compound, symmetry, theory, remark, result, lab value
hexagonal In2Ga4O9, "P63/mcm, no. 193", r2SCAN, -, computed direct band gap 2.41 eV, -
tetragonal BaCa3TiN4, "I41/a, no. 88", HSE06, -, computed direct band gap 2.87 eV, -
monoclinic K3VO3S, "P21/m, no. 11", HSE06, -, computed direct band gap 4.40 eV, -
orthorhombic rubidium monophosphide, "P212121, no. 19", r2SCAN+rVV10, -, computed direct band gap 1.27 eV, -
β-mercury(II) iodate, -, HSE06+D3, -, computed direct band gap 4.30 eV; ρ 6.40 g/cm^3, -
TlGeClF2, P21/m, HSE06, -, computed direct band gap 4.46 eV, -
rhombohedral CaIn2P2, "R-3m, no. 166", HSE06, -, computed direct band gap 1.17 eV, -
orthorhombic Ba2PtS3, "Immm, no. 71", HSE06, -, computed direct band gap 0.46 eV, -
orthorhombic thallous chloride, "Cmcm, no. 63", HSE06, -, computed direct band gap 3.06 eV, "TlCl (CsCl structure, Pm-3m): smallest direct gap 3.41 eV (4.2 K, X6+ to X6-)"
defect chalcopyrite cadmium thioaluminate, "I-4, no. 82", HSE06, -, computed direct band gap 4.08 eV, "band gap 4.2 eV (tetragonal, approximate)"
NaMgF3, R3c, HSE06, -, computed direct band gap 9.16 eV, -
hexagonal CaPb2Br6, "P-62m, no. 189", HSE06, -, computed direct band gap 3.41 eV, -
Ba(BF4)2, C2/m, HSE06, -, computed direct band gap 10.64 eV, -
IrSnAs, Pmn21, HSE06, -, computed direct band gap 0.63 eV, -
HfZrSe2S4, Pm, HSE06, -, computed direct band gap 1.42 eV, -
zinc-blende ZnSe, F-43m, HSE06, -, computed direct band gap 2.33 eV; ρ 5.17 g/cm^3; formation energy with respect to competing phases -540 meV per atom, "band gap 2.69 eV, density 5.26 g/cm³ (cubic)"
corundum-type Mg4Ta2O9, -, HSE06, -, computed direct band gap 5.98 eV, -
rhombohedral Rb2TlAsI6, "R-3, no. 148", r2SCAN+rVV10, -, computed direct band gap 1.35 eV, -
LiY3SiSe7, P63, HSE06, -, computed direct band gap 2.90 eV, -
orthorhombic BeSiAsP, "Pmm2, no. 25", LAK, -, computed direct band gap 1.37 eV, -
stannite Cu2HgSiTe4, -, HSE06, -, computed direct band gap 0.87 eV; ρ 6.37 g/cm^3, "density 6.5416 g/cm³ (tetragonal, calculated from X-ray cell)"
hexagonal K3Ba3AsP2, "P-62m, no. 189", HSE06, -, computed direct band gap 1.25 eV, -
LiH, Fm-3m, HSE06, -, computed direct band gap 3.97 eV, -
trigonal Ge2HI, "P3m1, no. 156", HSE06, -, computed direct band gap 0.78 eV; computed band gap in the presence of spin-orbit coupling 0.51 eV, -
tetragonal magnesium indium telluride, "I-4, no. 82", HSE06, -, computed direct band gap 2.03 eV, -
Tl2Ac2CdSe5, P3m1, HSE06, -, computed direct band gap 1.76 eV, -
trigonal SmBiO2S, "P3m1, no. 156", HSE06, 4f levels left out, computed direct band gap 3.80 eV, -
rhombohedral ZnZr(BO3)2, "R-3, no. 148", HSE06, -, computed direct band gap 5.90 eV, -
orthorhombic BaTaNbO6, "Pmc21, no. 26", r2SCAN, -, computed direct band gap 3.78 eV, -
orthorhombic germylene, "Cmcm, no. 63", HSE06, -, computed direct band gap 3.27 eV, -
BaBiS2F, P21/m, r2SCAN+rVV10, -, computed direct band gap 1.19 eV, -
tetragonal Li2HgSiTe4, "I-4, no. 82", HSE06, -, computed direct band gap 2.51 eV, -